Computed values

[GGA-PBEsol] antipolar orthorhombic (Pbca) Hf0.5Zr0.5O2 with Tb on 6.25% of the cation sites and compensating vacancies on 1.56% of the O sites, stress-free, one quasi-random Hf15Zr15Tb2O63 cell (remark: not checked against measurements): shortest lattice parameter of the pseudocubic cell = 5.025 Å, intermediate pseudocubic lattice parameter = 5.089 Å, maximum pseudocubic lattice parameter = 5.248 Å
[dielectric-dependent r2SCAN hybrid on r2SCAN geometries] GaAs (gallium arsenide) in F-43m, no. 216, B_Ga at the perfect screw dislocation, Burgers vector 1/2⟨110⟩, line along ⟨110⟩, core structure: glide set, reconstructed with a double period, one defect per 16.0 Å of line (remark: the same calculation in r2SCAN missed its lab check in Si): defect–dislocation interaction energy at defect charge q = 0, with attraction counted as positive = 0.14 eV
[r2SCAN+rVV10] OSG (SiCOH) with one methyl group per Si atom (modeled as Si22C22O33H66), reaction Si-O + H2S → Si-SH + H-O of one molecule with one Si-O bond, local environment of one bond selected as typical: 1.62 Å long, 3 O and 1 C on the attacked Si, 2 Si on the outgoing O, whose other bond lies at 148° to it, in the pre-reaction complex (remark: the glass is a bond-switching model): distance between the attacked Si and the leaving O = 1.62 Å, distance between the attacked Si and the S of the molecule = 4.17 Å, internuclear distance r from the transferred H to the S of the attacking molecule = 1.35 Å, d(O_leaving–H_transferred) = 2.18 Å
[PBEsol ΔSCF on r2SCAN+rVV10 geometries] surface-hydroxylated m-ZrO2(-111) (4.5 OH_br/nm²), B atom (bonded to 3 F, and to O of the surface) of intact adsorbed BF3, adsorbed at a surface density of 0.75 × 10¹⁴ per cm² (remark: its lab check passed, but had no case like this; a bond of the surface opens): BE(B 1s) relative to E_vac of the surface prior to adsorption (single-line experimental calibration) = 198.96 eV
[RPBE on r2SCAN geometries] Nb2N in P-31m, Cr on Nb's site, rich limits set by the pure elements or spontaneous vacancies, ignoring other compounds (remark: not checked against measurements): solution energy of Cr under Nb-rich conditions, relative to bulk Cr = 1.39 eV, solution energy of Cr under N-rich conditions, relative to bulk Cr = 0.17 eV
[rev-vdW-DF2//r2SCAN+rVV10] H/Ge(110) at a coverage of one H on every top-layer Ge atom, etch step (*Ge)(*GeH)2GeH + NF2(g) → (*Ge)(*GeH)2Ge• + NHF2(g) (NF2• taking H), 1.36 nm² surface cell (remark: r2SCAN+rVV10 missed its lab check on barriers; semilocal DFT tends to lower or remove radicals' barriers): activation energy Ea with respect to the adsorbed reactant state = 0.07 eV, ETS (relative to separated reactants) = -0.05 eV, transition-state energy relative to the adsorbed products = 0.46 eV, effective activation energy Ea,eff (largest rise from any state to any subsequent state, desorption included) = 0.23 eV
[ωB97X-D3(BJ)] gas-phase ligand exchange between Ta(CH3O)5 and Si2H6 to form TaH(CH3O)4 and CH3OSiH2SiH3: ΔS‡ (298 K, 1 bar, singlet path, vs. separated reactants) = -187.5 J/(mol K), change in zero-point energy on going from the free reactants to the singlet transition state = 7.6 kJ mol⁻¹
[DD-r2SCAN + one-dimensional multiphonon theory with HSE06 coupling] ferroelectric orthorhombic hafnium oxide, N substituting for O (NO), 3-fold Hf-coordinated O site, mean distance 2.10 Å, total magnetic moment 1 μB for q = +2 and 0 μB for q = +1, metastable configuration for q = +2 (remark: from an extrapolated curve; other routes probably dominate; such values missed their lab check badly, and real capture can be far faster): σp (direct multiphonon, 300 K, q = +1) = 3.6e-19 cm²
[RPBE//rev-vdW-DF2] reaction Al(N(CH3)2)2(CH3)* → Al(N(CH3)2)(CH3)* + N(CH3)2* on Al-terminated Al3Ti(110) precovered with 8.6 C per nm², surface cell area 1.4 nm² (remark: the layer has a lower arrangement that the search missed; the surface itself rearranges; counts from the reactant's rearranged layer; may include a further rebuilding of the surface; it binds differently on the clean surface): ΔΔE_TS (covered − clean, each vs. gas phase) = -1.84 eV
[PBEsol + Kubo-Greenwood] NiAl (nickel monoaluminide) in Pm-3m, no. 221, random substitution of nickel by palladium, 25.0 defects per 100 lattice sites, i.e. 50% of the Ni sublattice, static lattice, directionally averaged: ρ0 = 3.5 μΩ·cm, specific residual resistivity of the defects ρ0/c = 0.14 μΩ cm per % of sites
[RPBE//r2SCAN+rVV10] ZrF4 in the amorphous phase, ligand transfer F* + Si(CH3)4 → CH3* + SiF(CH3)3, which hands CH3 to a top Zr atom (originally bonded to 6 F), 1.39 nm² surface cell (remark: not checked against measurements; one site of one small amorphous model): E_ads of the reactant prior to reaction (more negative = stronger binding) = 0.34 eV, energy of the separated products relative to the separated reactants = 0.86 eV, reaction energy from the separated reactants to the adsorbed products, before desorption = 0.93 eV, product desorption energy = -0.06 eV
[ωB97M-V/SMD//B3LYP-D4] the second transition state in the aqueous cleavage of the Al-N bond of Al(OH)2(H2O)-NH2 (a cluster model of AlN) by H3PO4, 3 further explicit waters, etchant at 1 mol/L, a path on which the metal first binds the new group; at this point: Al-N breaks and H transfer: Wiberg bond index of the Al–N bond to the leaving group = 0.12, IAO atomic charge at the Al centre = 1.53 e, partial charge on the leaving nitrogen from intrinsic atomic orbital analysis = -0.84 e